Mg2Ge2As3P (C2, No. 5) (start: r²SCAN) was studied in GW (G₀W₀@r2SCAN), where its calculated bandgap energy equals 2.06 eV.